DFT results

GLLB-SC predicts that PtHgF6 [R-3] (+1.6% uniaxial strain along [0001], other dimensions held) has a calculated bandgap of 3.20 eV.
hybrid DFT (HSE06) gives orthorhombic GePu [Pnma] ((100) biaxial strain, ε∥ = +1.5%, ε⊥ = 0) a calculated bandgap of 0.00 eV.
LAK gives orthorhombic Al3CuNiPt [Pmm2] (pressure: 5 GPa) a calculated bandgap of 0.00 eV.
DFT (r2SCAN) predicts that triclinic ordered Ga0.75Al0.25P0.5Sb0.25As0.25 [P1] (pressure: 2 GPa) has a calculated bandgap of 0.68 eV.
MS1 gives LaAg3O4 [Pm-3n] (on the lattice of LaCu3O4) a calculated bandgap of 0.00 eV.
When unstrained SSn (herzenbergite, Pnma) is measured, the band gap is 1.1 eV (indirect). optB88-vdW predicts that orthorhombic SSn [Imm2] (+1% uniaxial deformation along [001]) has a calculated bandgap of 0.00 eV.
DFT (r2SCAN) predicts that cubic Fe13Ge3 [Pm-3m] (+1.5% uniaxial deformation along [110]) has a calculated bandgap of 0.00 eV.
HSE06+D3(BJ) gives trigonal NbS3Se5W3 [P3m1] (pressure: 2 GPa) a calculated bandgap of 0.00 eV.
DFT-PBEsol gives hexagonal AgZnZr [P-62m] (+1.2% shear deformation between [0001] and [1-100]) a calculated bandgap of 0.00 eV.
hybrid DFT (HSE06) gives orthorhombic ordered Cs0.5Rb1.5PBr5 [Pmm2] (with the lattice vectors of CsRb3P2Cl10) a calculated bandgap of 2.99 eV.
LAK gives tetragonal CsMnO4Rb2 [I-42m] (pressure: 1 GPa) a calculated bandgap of 2.14 eV.
When FeSi2 (Cmce) is measured, the band gap is 0.86 eV (β, quasidirect). WC predicts that FeSi2 [Cmce] has a calculated bandgap of 0.75 eV.